HSEsol predicts that 1T-VTe2 (P-3m1) has a net magnetic moment μ of 0.52 μB per atom.
GGA-PBEsol predicts that B2AsP (Pmc21) has a CBM effective mass of 0.30 m0.
r2SCAN+D3(BJ) gives ordered Ta0.5Nb0.5S2 (P-3m1) (superlattice with a 4 + 4 repeat) an enthalpy of formation of -1.28 eV per atom.
LAK gives ScAuCd (P4/mmm) (remark: doubtful: it includes the strain energy of another functional's geometry) an enthalpy of formation of -0.43 eV per atom.
GGA-PBEsol gives Co4Si (I4/m) an enthalpy of formation of -0.26 eV per atom.
PET-OMAD-S (machine-learned potential) gives SbP5 (Cm) a V/N of 19.6 Å3/atom.
HSE gives Pt2Ge2TeSe (P21) (4 + 4 superlattice) a calculated band gap of 0.79 eV.
GGA-PBEsol predicts that K2ScInO4 (P-6m2) (superlattice with a 2 + 2 repeat) has a V/N of 14.0 Å3/atom.
HSEsol gives LiBa2CuO4 (P4/mmm) a calculated band gap of 1.81 eV.
r²SCAN gives CuAl2Ru2 (P4/m) (superlattice with a 1 + 1 repeat) an enthalpy of formation of -0.47 eV per atom.
SevenNet-l3i5 (machine-learned potential) predicts that Mo2Ni3Pt3 (R-3m) (superlattice with a 1 + 1 repeat) has a K0 of 238 GPa.
optB88-vdW predicts that Ta4VWMn2 (P4/mmm) (superlattice with a 2 + 2 repeat) (remark: doubtful: it includes the strain energy of another functional's geometry) has an enthalpy of formation of -0.14 eV per atom.
mTASK predicts that MgMnW2O8 (P2) (1 + 1 superlattice) (remark: not the ground state) has a largest atomic spin magnetic moment of 4.645 μB.
GGA-PBEsol gives Co4Ag2AlSn (P4/mmm) (superlattice with a 1 + 1 repeat) a V/N of 13.3 Å3/atom.
SOGGA predicts that SrYLuH8 (Pmmm) (superlattice with a 1 + 1 repeat) has a V/N of 13.7 Å3/atom.
evGW0@r2SCAN gives Si2Ge2N4SO (Cm) (superlattice with a 1 + 1 repeat) a calculated band gap of 5.75 eV.